Calculated properties

trigonal HgMg2S3 (P3m1, trigonal) was studied in r2SCAN, where its calculated smallest direct gap equals 1.509 eV.
Within GW (G₀W₀@r2SCAN), Sr3GeO (Pnma) (-2.4% uniaxial strain along [010]) (remark: doubtful: the k-mesh, or the interpolation on it, may be too coarse) is found to have a calculated smallest direct gap of 0.870 eV.
monoclinic Na3Mn2BiO6 (C2/m, monoclinic) (pressure: 10 GPa) was studied in r2SCAN+rVV10, where its calculated smallest direct gap equals 1.288 eV.
Within LDA, triclinic CaHfSiGeO7 (P1, triclinic) is found to have a calculated smallest direct gap of 4.489 eV.
Within evGW0@r2SCAN, orthorhombic B4BiAsSb2 (Amm2, orthorhombic) (ε_biax = -1.6% in the (001) plane) is found to have a calculated smallest direct gap of 1.126 eV and a median energy of the optical transitions of 5.451 eV.
trigonal Bi2CN2O2 (P-3m1, trigonal) (+2.4% biaxial strain in (10-10), no Poisson relaxation) was studied in r2SCAN, where its calculated smallest direct gap equals 2.483 eV.
Within r2SCAN+D3(BJ), triclinic C4H12P10S8 (P-1, triclinic) is found to have a calculated smallest direct gap of 0.821 eV.
Within DD-RSH-CAM, tetragonal Ag2MgSiO4 (I-4, tetragonal) (pressure: 8 GPa) is found to have a calculated smallest direct gap of 4.314 eV.
Within AM05, tetragonal Rb2CaCl2I2 (I4/mmm, tetragonal) is found to have a calculated smallest direct gap of 4.169 eV.
Within HSE06@PBE, rhombohedral Ba2LaSbO6 (R-3, rhombohedral) (ε_biax = -1.5% in the (0001) plane) is found to have a calculated smallest direct gap of 6.083 eV.
cubic Au2MoO4 (Fd-3m, cubic) was studied in LC-ωPBE, where its calculated smallest direct gap equals 7.391 eV.
Within HSE12s, trigonal Sn2GeSeTe2 (P3m1, trigonal) (ε_biax = -2% in the (0001) plane) is found to have a calculated smallest direct gap of 0.544 eV.
Within rVV10, monoclinic C4H8N2S2 (C2/c, monoclinic) (pressure: 4 GPa) is found to have a calculated smallest direct gap of 3.562 eV.
Within r2SCAN, orthorhombic K2S3 (Cmc21, orthorhombic) (under uniaxial strain of +0.8% in the [100] direction) is found to have a calculated smallest direct gap of 1.628 eV.
Within PBEsol+D3, C18H14O2Se2 (P-1) (at 2 GPa) is found to have a calculated smallest direct gap of 0.887 eV.
Within r2SCAN+D3(BJ), triclinic C3H3N3S3 (P-1, triclinic) (pressure: 2 GPa) is found to have a calculated smallest direct gap of 2.123 eV.
monoclinic In3Al2As2Sb3 (Cm, monoclinic) (ε_biax = +2% in the (001) plane) was studied in HSE06, where its calculated smallest direct gap equals 0.718 eV, its energy relative to the unstrained cell equals 7.427 meV/atom and its mean in-plane stress, positive in tension equals 1.825 GPa.
monoclinic In2Ga2P3As (Pm, monoclinic) was studied in r2SCAN, where its calculated smallest direct gap equals 0.650 eV.
Within M06, monoclinic Rb2K2AgAuP2 (Pm, monoclinic) is found to have a calculated smallest direct gap of 2.448 eV.
triclinic C12H12Cl4N2Pd (P-1, triclinic) was studied in vdW-DF3-opt2, where its calculated smallest direct gap equals 1.199 eV.
Within r2SCAN+D3(BJ), triclinic C12H10As2Te2 (P1, triclinic) is found to have a calculated smallest direct gap of 1.098 eV.
triclinic C14H12N2O4 (P-1, triclinic) (+1.6% biaxial strain in (001), no Poisson relaxation) was studied in DD-RSH-CAM, where its calculated smallest direct gap equals 5.884 eV.
H2Zn2O3 (P-3m1) was studied in r2SCAN+rVV10, where its calculated smallest direct gap equals 2.254 eV.
Within r2SCAN, orthorhombic ordered CdSe0.125Te0.875 (Pmm2, orthorhombic) (at the lattice parameters of Hg8SeTe7) is found to have a calculated smallest direct gap of 1.008 eV.